Within LC-ωPBE-D3(BJ)/SMD//B3LYP-D4, the aqueous etch step in which HF plus H<sub>3</sub>O⁺ breaks the Si-O bond of Si(OH)F<sub>2</sub>-OH (microsolvated by 3 additional H2O, c(preassociated etchant) = 1 mol/L, associative path) (remark: this method missed its lab check) is found to have a G(product complex) − G(separated reactants) at 25 °C of 15.4 kJ/mol.
Within one-shot HSE06 on r2SCAN+rVV10 orbitals and geometries, a freestanding (-111)-oriented monoclinic Hf<sub>0.5</sub>Zr<sub>0.5</sub>O<sub>2</sub> (P21/c) thin film with a thickness of 6 cation layers (Hf and Zr in alternate planes, with 2 H2O taken up on each face, doped with 2 La for Hf and 1 O vacancy per 44 Å² cell, dopants in the second cation layer at the face with the higher vacuum level before doping) (remark: not checked against measurements; sensitive to the arrangement of H; the k-mesh can miss a band edge) is found to have an IE at the face with the higher vacuum level in the undoped film of 7.23 eV, an ionisation energy at the face with the lower vacuum level before doping of 7.27 eV, an E<sub>A</sub> at the face with the higher vacuum level prior to doping of 1.84 eV, an EA of the face with the lower vacuum level before doping of 1.88 eV and a theoretical E<sub>g</sub> (counting any surface states) of 5.39 eV.
Within r2SCAN meta-GGA, an ordered alloy formed by replacing 1 out of every 8 Al atoms with C in AlN (aluminum nitride) (P6<sub>3</sub>mc, No. 186) (wurtzite structure, neutral Al<sub>7</sub>CN<sub>8</sub> supercell, space group Cm) (remark: good to about 1 Å³) is found to have a ΔV per C atom vs. the undoped host of -5.5 Å³.
A Ti atom (bonded to 5 N at 2.04 to 2.14 Å; 2.2 Å from the defect's centre; 2.3 Å into the electrode from the electrode's outer plane that the polarization points towards) at an N vacancy (3.5 Å into the electrode from the electrode's outer plane that the polarization points towards) in a stack of o-phase Hf<sub>0.5</sub>Zr<sub>0.5</sub>O<sub>2</sub> MIM stack (TiN(111) electrodes, O excess of 5.6 atoms nm⁻²) was studied in r2SCAN meta-GGA (remark: one small model of the interface; the oxide has a head-to-head domain wall), where its topological (Bader) charge of Ti in the ground state equals 1.56 e.
Within r2SCAN+rVV10, the reaction O-H* + Sn(dmamp)2 → O-Sn(dmamp)* + Hdmamp (first ligand exchange; dmamp = 1-dimethylamino-2-methyl-2-propoxo) on hydroxylated rutile SnO<sub>2</sub>(110) with 4.7 terminal OH and 4.7 bridging OH per nm² (A = 1.29 nm² per surface cell) (remark: crowded by its periodic images; sensitive to the slab's thickness) is found to have a zero-point vibrational energy (ZPVE) correction to the barrier height, measured from the adsorbed state of -0.13 eV and a zero-point energy correction to the transition-state energy relative to the separated reactants of -0.10 eV.
Within PBEsol (partly with r2SCAN force constants) + T-matrix and Boltzmann transport, Co on Hf's site in monoclinic HfO2 (P21/c) (charge -2, 3 unpaired electrons, no free-carrier scattering, averaged over directions) (remark: the same calculation in r2SCAN missed its lab check on dopants that give free carriers; the defect's scattering is probably a little low; leaves out scattering by the defect's spin or reorientation; the host's anharmonic force constants fit less well than usual) is found to have a defect concentration for a 10% reduction in lattice thermal conductivity at room temperature of 5.6e+19 per cm³ and a defect concentration for a 50% reduction in lattice thermal conductivity at room temperature of 8.2e+20 per cm³.
Within ωB97X-D3(BJ), the first-order saddle point on the gas-phase ligand-exchange pathway from TaI<sub>5</sub> + GeH<sub>4</sub> to TaHI<sub>4</sub> + GeH<sub>3</sub>I (via the spin-singlet route) is found to have an absolute frequency of the imaginary mode of 236 1/cm, a Ta–Ge bond length (additional bond between the reactants) of 3.37 Å, a Mayer bond order for the additional inter-reactant Ta-Ge bond of 0.18 and a Hirshfeld charge of the first reactant fragment of -0.04 e.
Within ωB97X-D3(BJ), gaseous Mn(OH)(hfac) (name: (hexafluoroacetylacetonato)(hydroxo)manganese) is found to have a Hirshfeld charge of the manganese atom of 0.57 e, a charge on the hydroxy group from Hirshfeld population analysis of -0.29 e, a Hirshfeld partial charge on the hexafluoroacetylacetonate ligand of -0.28 e, a Hirshfeld N<sub>α</sub> − N<sub>β</sub> for the Mn atom of 4.68, a spin population (Hirshfeld) of the hydroxido ligand of 0.15 and a hfac Hirshfeld spin of 0.17.
Zirconium diffusion by exchange with a vacancy in Ru<sub>2</sub>Al<sub>3</sub> intermetallic (I4/mmm, No. 139) (from substitutional Zr on the Ru sublattice plus an Ru vacancy, the most stable pair having Zr on an Al site) was studied in RPBE on r2SCAN geometries (remark: not checked against measurements; the host rearranges differently round the pair and the lone vacancy), where its solute–vacancy binding energy (positive = attractive) equals 0.18 eV.
Interstitial Rh in wurtzite GaN (P63mc) (charge +2, spin 1/2, about Cs symmetry, nucleus: Rh with 6 N at 2.15 to 2.41 Å and 6 Ga at 2.29 to 2.72 Å, part of the defect and with the most spin) was studied in PBEsol on HSE06 geometries, where its local spin population from Voronoi analysis equals 0.581 electrons.
Within r2SCAN meta-GGA, brittle cleavage parallel to the (111) crystallographic plane of CoAl intermetallic (Pm-3m, No. 221) (interlayer spacing 0.81 Å at the cut, Al termination on one face and Co on the other) (remark: alternating moments, which are left out, would lower it) is found to have a rigid decohesion energy at an opening of 1.4 Å of 4.349 J m⁻², a rigid decohesion energy at an opening of 1.9 Å of 5.303 J m⁻², a rigid decohesion energy at an opening of 2.6 Å of 5.943 J m⁻², a rigid decohesion energy at an opening of 3.6 Å of 6.254 J m⁻² and a decohesion energy for complete rigid separation of 6.367 J m⁻².
Within ωB97M-V/SMD//B3LYP-D4, the third intermediate in the aqueous cleavage of the Ta-O bond of TaO(OH)2-OTaO(OH)2 (a cluster model of Ta2O5) by oxalic acid (3 further explicit waters, etchant at 1 mol/L, a path on which the metal first binds the new group; at this point: with the bond whole and a new group other than water on the metal) is found to have a WBI of the Ta–O bond to the leaving group of 0.48, an IAO net charge q(Ta) of the central atom of 2.01 e and a net atomic charge of the leaving O from IAO population analysis of -0.80 e.
Off-center Cl on the Y site in YSi (yttrium silicide) (Cmcm, No. 63) was studied in PBEsol + defect scattering theory (remark: not checked against measurements), where its orientationally averaged specific residual resistivity (dilute limit) equals 83.9 μΩ cm per at.%.
Within HSE06-D3(BJ)//r2SCAN+rVV10, the reaction O-Zr(NMe2)(OH)2* + H2O → O-Zr(OH)3* + HNMe2 (co-reactant's ligand exchange; following O-H* + Zr(NMe2)4 → O-Zr(NMe2)3* + HNMe2 and then O-Zr(NMe2)3* + H2O → O-Zr(NMe2)2(OH)* + HNMe2 and then O-Zr(NMe2)2(OH)* + H2O → O-Zr(NMe2)(OH)2* + HNMe2; the grafted Zr is bonded to one O and one OH of the surface) on α-cristobalite SiO2(101) with 4.9 single silanols per nm² (1.63 nm² cell) is found to have a theoretical thin-slab band gap including surface states before the reaction of 5.05 eV, a pre-reaction HOMO level of the slab relative to E<sub>vac</sub> of -6.11 eV, a lowest unoccupied energy level of the starting slab with respect to vacuum of -1.06 eV, a theoretical thin-slab E<sub>g</sub> at the TS including surface states of 4.95 eV, a theoretical HOMO–LUMO gap of the thin slab after reaction (including surface states, any gaseous by-product removed) of 7.46 eV and a vacuum-aligned highest occupied eigenvalue of the slab in the final state without any gas-phase product of -8.61 eV.
Ru diffusion along the Rh(111)/Ta-terminated WC-type TaN(0001) coincidence interface (16:13 coincidence cell, rotation angle 13.9°, TaN strained by 1.5% and 1.5%) was studied in r2SCAN meta-GGA (remark: this method missed its lab check; an idealized interface), where its Q ∥ [-101] (incl. any defect formation) equals 2.98 eV and its Q ∥ [1-21] (incl. any defect formation) equals 2.98 eV.
Within r2SCAN ΔSCF on r2SCAN+rVV10 geometries, a surface Ge atom (bonded to 3 Ge, and to I of the adsorbate; 0.6 Å below the adsorbate-free surface's top heavy atom; one of 3 alike) beside intact adsorbed HfI4 on clean (100) surface of germanium with p(2×2) ordering of buckled dimers (areal coverage of 0.78 per square nanometer) (remark: its lab check passed, but had no case like this; a 3p hole stands in for the 3d one) is found to have a Ge 3d5/2 binding energy (referenced to the vacuum level of the adsorbate-free surface, calibrated to one measured line) of 34.04 eV, a Ge 3d5/2 CLS relative to the substrate component of 0.25 eV, a Ge 3d5/2 core-level shift excluding final-state screening, relative to the same line of the substrate of 0.33 eV and a screening component of the substrate-referenced germanium 3d5/2 binding-energy shift of -0.08 eV.
Within PBEsol ΔSCF on r2SCAN+rVV10 geometries, a C atom (in C7H12NZr; bonded to H, 2 C and Zr; one of 5 alike) of the adsorbed product of the step O-Zr(C5H5)(NMe2)2* → O-ZrH(C5H5)(NMe2)* + MeN=CH2 (earlier: ZrCp(NMe2)3 binds at O-H and loses NMe2 as HNMe2) on hydroxylated monoclinic ZrO2(-111), with 4.5 bridging OH per nm² (coverage 0.75 per nm²) (remark: not checked against measurements; the product may have lower forms) is found to have a C 1s ΔBE relative to C bonded to H, 2 C and Zr in gaseous CpZr(NMe2)3 of -0.57 eV.
The recoil ejection of N from the surface of pristine Cu(110) after an uptake of 16.7 N atoms nm⁻² (outward normal impulse on the nitrogen atom, bound to the surface via 4 copper neighbors and recessed 0.05 Å from the highest atom, recoil energy 6.146 eV, one trajectory in a 0.72 nm² cell at 0 K) was studied in r2SCAN molecular dynamics, where its max. N restoring force equals 3.43 eV/Å, its N rise at F<sub>max</sub> equals 1.24 Å, its exit angle relative to the surface normal as the nitrogen breaks free equals 2 deg, its lateral kinetic energy of the N atom as it clears the surface equals 0.00 eV, its slab KE as N clears the surface equals 0.40 eV and its max atomic displacement (slab atoms, at the time of N escape) equals 0.32 Å.
W_Nb at the 1/2⟨111⟩ edge dislocation in Nb (Im-3m, No. 229) (dislocation with b = 1/2⟨111⟩ lying along ⟨112⟩ in the (110) slip plane, defect–image distance 8.0 Å along the line) was studied in DFT (PBEsol), where its nearest-neighbor distance of W in the bulk equals 2.80 Å and its Löwdin partial charge of W in bulk material equals 0.12 e.
Ti diffusion along the Σ11 (113)[1-10] symmetric tilt grain boundary in fcc Al was studied in r2SCAN meta-GGA (remark: this method missed its lab check), where its Ti_Al–V_Al pair migration barrier along [1-10] equals 1.14 eV and its Ti_Al–V_Al pair migration barrier along [33-2] equals 1.79 eV.
The reaction Al(CH3)3(g) + H* → Al(CH3)2* + CH4(g) (exchange with a surface group; the molecule's C atom bonds to the surface group's H atom, and the rest of the molecule stays on the surface) at a surface N adatom on 2×2-reconstructed InN(0001) surface with N adatoms and H coverage (A = 1.30 nm² per surface cell) was studied in transition-state theory on HSE06-D3(BJ)//r2SCAN+rVV10 (remark: not checked against measurements), where its log10 k<sub>int</sub> (k<sub>int</sub> in s⁻¹, from an intermediate) at 400 °C equals 0.1, its log10 k<sub>int</sub> (k<sub>int</sub> in s⁻¹, from an intermediate) at 550 °C equals 2.5 and its log10 k<sub>int</sub> (k<sub>int</sub> in s⁻¹, from an intermediate) at 700 °C equals 4.1.
Within r2SCAN+rVV10 on rev-vdW-DF2 geometries, an ordered monolayer of the carboxylic acid C12H22O2 (R-COOH → RCOO* + ½ H2, R = undec-10-enyl) on bare Ir(111) (5.24 molecules per nm², 1 per cell) (remark: not checked against measurements; a thicker slab probably binds a little more strongly) is found to have a reaction energy per molecule relative to the uncoated surface and gas-phase molecules (negative = favorable) of -1.73 eV.
Within rev-vdW-DF2, F diffusion toward the bulk at the Ni-terminated (100) face of δ-phase Ni<sub>2</sub>Si (lattice parameters ordered b < a < c, most weakly bound atom from the F adlayer of 9.6 atoms nm⁻² (5 per cell), remaining adatoms untouched on the surface, moving from its lowest-energy surface site down to its lowest-energy site at 0–2.15 Å depth) (remark: not checked against measurements; the layer reconstructs the surface, and other reconstructions may be lower; metastable, as a structure with another adatom moved lies lower; the saddle leads to a state with another adatom moved) is found to have an overall barrier height excluding zero-point energy of 2.64 eV, a ΔZPE‡ of -0.03 eV and a frequency factor at 300 °C of 6.2e+12 s⁻¹.
Within HSE06 hybrid DFT, the (O<sub>i</sub>–In<sub>Ga</sub>) defect complex in monoclinic Ga<sub>2</sub>O<sub>3</sub> (lowest-energy configuration for each charge state) (remark: the pair may not be bound; not checked against measurements) is found to have a (+1/0) defect level above the top of the valence band of 1.47 eV, a pressure coefficient of ε(+1/0) − E<sub>V</sub> of -6 meV/GPa and a pressure coefficient of the depth of the (+1/0) charge transition level below the conduction band edge of 52 meV/GPa.
An ordered monolayer of the amine C8H19N (R-NH2 → RNH2*, R = octyl) on bare Pd(111) substrate (packing density 4.36 molecules/nm², 2 per supercell) was studied in rev-vdW-DF2 (remark: this kind of calculation missed its lab check; r2SCAN+rVV10's magnetism here may be an artefact), where its SAM thickness (uncoated surface's top atom to molecules' top atom, H atoms excluded) equals 10.0 Å.
Within rev-vdW-DF2, the band of the Si-N stretch of NH2 bonded to Hf and Si (4 modes per cell) at the reacting site after the step N-HfCl3* + NH3 → N-HfCl2(NH2)* + HCl (earlier: HfCl4 binds at N-H and loses Cl as HCl) on β-Si<sub>3</sub>N<sub>4</sub>(0001) with 6.0 NH<sub>2</sub>/nm² and 6.0 NH/nm² (in-plane cell area of 1.5 nm²) (remark: such values missed their lab check in r2SCAN+rVV10; the product may have lower forms; less sure, as it couples to atoms that were held) is found to have a harmonic freq. (intensity-weighted avg.) of 776 1/cm.
ferromagnetic Co(0001) with subsurface interstitial N (2 N* per cell, areal density 4.2 nm⁻², weakest-binding one moved to its minimum-energy site in the first 2.15 Å under the surface, other N* staying adsorbed) was studied in rev-vdW-DF2, where its vertical position of N above the clean surface's outermost atoms equals -0.80 Å, its shortest N–Co distance equals 1.80 Å, its d(N–N) to the nearest other atom of the adlayer equals 3.60 Å, its Bader net atomic charge Q(N) equals -1.09 e and its magnetic moment change of the slab equals -3.6 Bohr magnetons.
neutral loss of O<sub>2</sub>CH on electron ionization of gaseous SnCl<sub>3</sub>(O<sub>2</sub>CH) (products: SnCl<sub>3</sub>⁺ + O<sub>2</sub>CH + 2 e⁻) was studied in CCSD(T)//ωB97X-D3(BJ) (remark: not checked against measurements), where its E<sub>th</sub> (thermochemical, 0 K) equals 12.48 eV.
A C atom (bonded to H and 2 C, and to Ru of the surface; C-C 1.43 to 1.46 Å, C-surface Ru 2.22 Å) of intact adsorbed Ru(acac)3 on adsorbate-free Ru(0001) (areal coverage of 0.63 per square nanometer) was studied in PBEsol ΔSCF on r2SCAN+rVV10 geometries (remark: its lab check passed, but had no case like this; partly dissociated, with a bond stretched by over 18%), where its C 1s binding energy (referenced to the Fermi level, calibrated to one measured line) equals 284.11 eV.
Dissolved Hf in WSi2 (I4/mmm) (rich limits set by the pure elements or spontaneous vacancies, ignoring other compounds) was studied in RPBE on r2SCAN geometries (remark: the same calculation in r2SCAN missed its lab check; may not be converged with the cell's size; this route is in doubt), where its activation energy for W-vacancy-mediated diffusion at equilibrium under W-rich conditions, referenced to the most stable site equals 9.19 eV and its Si-rich equilibrium activation enthalpy of diffusion via V_W, with its most stable site as the zero of energy equals 8.28 eV.
Within r2SCAN+rVV10, the reaction Si-O + HCl → Si-Cl + H-O of one molecule with one Si-O bond in BSG (Si<sub>30</sub>B<sub>8</sub>O<sub>72</sub>, B:Si = 4:15) (in the product state after cleavage of one typical Si–O bond (length 1.61 Å, Si–O–Si angle 144°, Si center bound to 4 O, departing O to 2 Si)) (remark: the glass is a bond-switching model) is found to have a net Bader charge of the silicon atom under attack of 3.21 e, a net atomic charge of the leaving O from Bader analysis of -1.46 e, an atoms-in-molecules (AIM) net charge of the molecule's chlorine of -0.76 e and a net atomic charge of the transferred H from Bader analysis of 0.66 e.
The (N<sub>C</sub>–C<sub>Si</sub>) defect complex in 4H-CSi (4H structure, charge state -1, at the silicon site coordinated by 4 C at 1.88 to 1.89 Å and the carbon site coordinated by 4 Si at 1.88 to 1.90 Å) was studied in r2SCAN meta-GGA, where its Bader atomic charge at a single C site (distance to defect centre: 1.5 Å) equals -0.30 e, its C Bader charge averaged over 3 atoms located 2.1 Å from the center of the defect equals -2.07 e, its Si Bader charge averaged over 3 atoms located 2.5 Å from the center of the defect equals 2.82 e, its Si Bader charge averaged over 3 atoms located 3.6 Å from the center of the defect equals 2.73 e, its C Bader charge averaged over 2 atoms located 3.9 Å from the center of the defect equals -2.74 e and its C Bader charge averaged over 2 atoms located 4.1 Å from the center of the defect equals -2.74 e.